Calculated properties

GaN(0001), with three F for every four top Ga atoms, after adsorbing 5.7 HF per nm², 1.05 nm² cell by r2SCAN+rVV10 (remark: a rebuilt layer, which a real surface needn't reach; from a provisional projection; the polar slab has an unscreened field) → arithmetic mean of the H-N ICOHP over added H atoms bonded to 1 N -8.88 eV, avg. H-N bond order from ICOBI, added H on 1 N 0.82